Q: What does DD-RSH-CAM give for a substitutional Ta impurity at the Ge site (Ta<sub>Ge</sub>) in Ge<sub>4</sub>SeS<sub>3</sub> in No. 2 (an ordered alloy, on the 2i site with 3 S neighbours at a mean 2.44 Å)?
A: The minimum Ta–S interatomic distance in charge state 0 is 2.49 Å, the Ta off-site displacement, q = 0 is 0.79 Å, the minimum Ta–S interatomic distance in charge state -1 is 2.46 Å, the Ta off-site displacement, q = -1 is 0.81 Å, the minimum Ta–S interatomic distance in charge state -2 is 2.45 Å and the Ta off-site displacement, q = -2 is 0.84 Å.